According to r2SCAN+rVV10, LiBi4Nb3O14 (C2/c) has an incompressibility of 115 GPa.

According to DFT (r2SCAN), ThTa2O7 (C2/m) has an incompressibility of 188 GPa.

At the DFT (r2SCAN) level, ZrTi2N (Cmmm) shows an incompressibility of 148 GPa.

According to r2SCAN+rVV10, AgCuSe2 (P21/c) has an incompressibility of 71 GPa.

According to DFT (r2SCAN), RbAu5 (P6/mmm) has an incompressibility of 86 GPa.

At the DFT (r2SCAN) level, CsAl(SeO4)2 (P-3) shows an incompressibility of 31 GPa.

At the r2SCAN+rVV10 level, Ca4Al2Si2O11 (C2) shows an incompressibility of 158 GPa.

At the DFT (r2SCAN) level, barium aluminate (BaAl2O4) (P6322) shows an incompressibility of 94 GPa.

According to DFT (r2SCAN), Chevrel phase LiMo6Se8 (R-3) has an incompressibility of 41 GPa.

At the DFT (r2SCAN) level, LaMn2Si2 (I4/mmm) shows an incompressibility of 87 GPa.

According to DFT (r2SCAN), AgPtF6 (P-1) has an incompressibility of 35 GPa.

At the DFT (r2SCAN) level, delafossite AuAlO2 (R-3m) shows an incompressibility of 195 GPa.

At the DFT (r2SCAN) level, Hf2NiAl3 (R-3m) shows an incompressibility of 140 GPa.

According to r2SCAN+rVV10, K2Hf2S5 (C2/c) has an incompressibility of 33 GPa.

According to r2SCAN+rVV10, sodium trivanadate (NaV3O8) (P21/m) has an incompressibility of 61 GPa.

At the DFT (r2SCAN) level, Ti3NbC4 (R-3m) shows an incompressibility of 275 GPa.

At the DFT (r2SCAN) level, V5Ge3 (I4/mcm) shows an incompressibility of 143 GPa.

At the r2SCAN+U level, Ni34Tc3O40 (I4/mmm) shows an incompressibility of 189 GPa.

According to DFT (r2SCAN), Ba(N3)Cl (P21/m) has an incompressibility of 39 GPa.

At the DFT (r2SCAN) level, NdRhGe3 (I4mm) shows an incompressibility of 108 GPa.

According to r2SCAN+rVV10, SrIr2In2 (I4/mmm) has an incompressibility of 112 GPa.

According to DFT (r2SCAN), Ti3N (R-3c) has an incompressibility of 167 GPa.

At the DFT (r2SCAN) level, La3SnO (Pm-3m) shows an incompressibility of 75 GPa.

According to r2SCAN+U, Fe32O35 (P1) has an incompressibility of 159 GPa.